- CsRbSb2S4 [C2], (100) surface, 11.8 Å film: HSE06 hybrid DFT electron affinity (EA) 2.55 eV
- KAuBr3 [#12], (100) surface, 21.5 Å film: HISS electron affinity (EA) 5.07 eV